{"formula": "Sc3Bi2Se", "sg": "P63/mmc", "xc": "r2SCAN+rVV10", "total magnetic moment per atom [μ_B/atom]": 0.00}
{"formula": "tetragonal Cu3SnS4", "sg": "#121", "xc": "HSE06+D3", "total magnetic moment per atom [μ_B/atom]": 0.00}
{"formula": "tetragonal Zr4CuGe", "sg": "#124", "xc": "DFT-r2SCAN", "total magnetic moment per atom [μ_B/atom]": 0.00}
{"formula": "TaMoN", "sg": "P4/nmm", "xc": "DFT-PBEsol", "total magnetic moment per atom [μ_B/atom]": 0.00}
{"formula": "monoclinic Be8Si8BiSb15", "sg": "#5", "xc": "HSEsol", "total magnetic moment per atom [μ_B/atom]": 0.00}
{"formula": "Ag2CdSiTe4", "sg": "I-42m", "xc": "DFT-r2SCAN", "total magnetic moment per atom [μ_B/atom]": 0.00}
{"formula": "orthorhombic La2MgIn3", "sg": "#69", "xc": "r2SCAN+rVV10", "total magnetic moment per atom [μ_B/atom]": 0.00}
{"formula": "hexagonal CaCoOS", "sg": "#186", "xc": "r2SCAN+U", "total magnetic moment per atom [μ_B/atom]": 0.00}
{"formula": "orthorhombic SrAgAsO4", "sg": "#62", "xc": "DFT-HSE06", "total magnetic moment per atom [μ_B/atom]": 0.00}
{"formula": "rhombohedral TlTaBr3Cl3", "sg": "#160", "xc": "r2SCAN+rVV10", "total magnetic moment per atom [μ_B/atom]": 0.00}
{"formula": "TbFeO3", "sg": "Pnma", "xc": "r2SCAN+U", "remark": "4f moments left out", "total magnetic moment per atom [μ_B/atom]": 0.00}
{"formula": "rhombohedral Nd4C2O", "sg": "#166", "xc": "r2SCAN+D4", "remark": "4f moments left out", "total magnetic moment per atom [μ_B/atom]": 0.00}
{"formula": "Tb2Rh3Sn5", "sg": "Cmc21", "xc": "DFT-r2SCAN", "remark": "4f moments left out", "total magnetic moment per atom [μ_B/atom]": 0.00}
{"formula": "Th5Sn3", "sg": "P63/mcm", "xc": "r2SCAN+rVV10", "total magnetic moment per atom [μ_B/atom]": 0.00}
{"formula": "β′-As2Te3", "xc": "r2SCAN+rVV10", "total magnetic moment per atom [μ_B/atom]": 0.00}
{"formula": "EuO", "sg": "Fm-3m", "measured": "saturation moment per atom 3.4 μB (rock-salt)", "xc": "DFT-r2SCAN", "total magnetic moment per atom [μ_B/atom]": 3.49}
{"formula": "orthorhombic AgIn2I3", "sg": "#62", "xc": "r2SCAN+rVV10", "total magnetic moment per atom [μ_B/atom]": 0.00}
{"formula": "monoclinic Ho2RhGe2", "sg": "#12", "xc": "DFT-r2SCAN", "remark": "4f moments left out", "total magnetic moment per atom [μ_B/atom]": 0.00}
{"formula": "cubic YbAu2In", "sg": "#225", "xc": "DFT-PBEsol", "total magnetic moment per atom [μ_B/atom]": 0.00}
{"formula": "tetragonal BaCuSF", "sg": "#129", "xc": "DFT-r2SCAN", "total magnetic moment per atom [μ_B/atom]": 0.00}
{"formula": "YPd2Bi", "sg": "Fm-3m", "xc": "DFT-r2SCAN", "total magnetic moment per atom [μ_B/atom]": 0.00}
{"formula": "orthorhombic Cs2HfAs2O8", "sg": "#62", "xc": "DFT-r2SCAN", "total magnetic moment per atom [μ_B/atom]": 0.00}
{"formula": "LaZn3Ge", "sg": "Cmcm", "xc": "DFT-PBEsol", "total magnetic moment per atom [μ_B/atom]": 0.00}
{"formula": "orthorhombic ZrRuH3", "sg": "#63", "xc": "r2SCAN+rVV10", "total magnetic moment per atom [μ_B/atom]": 0.00}